Computed values

DFT-r2SCAN predicts that an O atom (bonded to 1 In, 1 Ga and 2 Zn at 1.88 to 2.29 Å) in melt-quenched amorphous InGaZnO4 (quench rate 270 K/ps) (defect-free, quenched sample 2) (remark: such values missed their lab check; a learned potential made the glass) has a quadrupole coupling C_Q of ¹⁷O of 3.88 MHz and a field-gradient asymmetry η of 0.28.